Simulation summary

Rb2KAsClF5 [I4mm]
functional: DFT (PBEsol)
V/N: 24.0 Å^3/atom